Calculated properties

1. Hf2WSi3C6 (space group P3m1), neutral carbon antisite on the silicon site (CSi) (site 2 of 3), 36-atom simulation cell: HSE06 mean density of states in a window of roughly ±0.4 eV centred on EF 0.142 states/eV per atom
2. YSc3Cu4 (space group P4/mmm): HSE06 mean density of states in a window of roughly ±0.4 eV centred on EF 0.549 states/eV per atom
3. Cd4Hg3SeTe6 (space group P1), substitutional antimony impurity at the tellurium site (SbTe) (site 3 of 6), 1-in-12 replacement: HSE06 (remark: doubtful: the cell isn't fully relaxed) ΔE_sub 1.8 eV
4. Sr6ZnBi2 (space group P-62m): LDA (remark: doubtful: it includes the strain energy of another functional's geometry) formation energy per atom -0.6 eV/atom
5. SrCaU2O8 (space group P2/m), neutral O vacancy (site 3 of 4), 24-atom cell: PBEsol+U net μ_spin per cell 2 Bohr magnetons, maximum spin magnetic moment on a single atom 0.823 Bohr magnetons
6. VMo4 (space group C2/m), (010) surface, 8.7 Å film: r2SCAN+SOC (remark: doubtful: it includes the strain energy of another functional's geometry) surface energy 3.0 J/m^2
7. 2H-barium nickelate, substitutional rhenium impurity at the nickel site (ReNi), 1-in-6 replacement: HSE06 (remark: doubtful: it includes the strain energy of another functional's geometry) ΔE_sub -2.9 eV
8. MgGa2Al2 (space group I4/mmm): r2SCAN calculated Eg 0.0 eV
9. IrRhIn2 (space group P4/mmm), neutral Rh vacancy, 32-atom cell: r2SCAN mean density of states in a window of roughly ±0.4 eV centred on EF 0.383 states/eV per atom
10. La5InSc2O12 (space group P1): SevenNet-l3i5 (machine-learned potential) average volume per atom 16 Å³/atom
11. K2NiF6 (space group Fm-3m), (110) surface, 11.4 Å film: LDA surface energy 0.4 J/m^2
12. TiTa2WN4 (space group P3m1): HSE06 bulk modulus B0 357 GPa